r²SCAN+rVV10 run on bilayer TaPtTe5 finished: out-of-plane interlayer force constant per unit area = 51.7 GPa/nm, shear stiffness per unit area = 10.0 GPa/nm, interlayer gap measured between outermost atom centers = 2.36 Å
r²SCAN+rVV10 with HSE06 band edges run on R-3m Bi2Se3(0001) on P63/mmc MoTe2(0001) finished: VBO (film − the substrate) = -0.563 eV, CBO (film − the substrate) = -1.55 eV
r²SCAN+rVV10 run on Ni(001) on ZnAl2O4(001) (spinel structure) finished: interlayer distance at the interface = 2.12 Å
r²SCAN+rVV10 run on Pt(001) in contact with TiO2(101) (anatase structure) (remark: this method failed a lab check: a work of adhesion's change between two substrates) finished: ideal work of separation = 0.970 J m⁻², work of adhesion Wad (at most 2γ_metal) = 0.967 J m⁻², wetting angle θ = 128 °